Calculated properties

Within RPBE, oxygen vacancy near the interface of germanium (001) with GeO<sub>2</sub> (1.9 Å into the amorphous GeO2 from interface 1, total charge 0, reaction: Ge-Ge + H2O → Ge-OH + H-Ge) (remark: one path at one site in one model; may include a change elsewhere in the stack; the products have a lower arrangement; not checked against measurements) is found to have a final-state energy on the reaction path, measured from the unreacted neutral site and isolated H<sub>2</sub>O of 1.00 eV.
Within HSE06, a near-interface Si-O bond in nitrided SiO<sub>2</sub> on Si(001) (0.9 Å into the amorphous SiO2 from interface 1, total charge 0, reaction: among the atoms of Si-O + H2O, a step that breaks O-H and forms Si-O and O-H) (remark: one path at one site in one model; not checked against measurements) is found to have a final-state energy on the reaction path, measured from the unreacted neutral site and isolated H<sub>2</sub>O of 1.57 eV.